[HSE] zinc-blende GeSi in F-43m, S on Ge's site, ordered model, neutral (remark: rough, as its electronic state depends on the k-points; rough, as a distortion around the defect is nearly unstable; the force constants are rough): spring constant along the S–Si axis for each of the 4 nearest Si atoms = 0.6 eV/Å²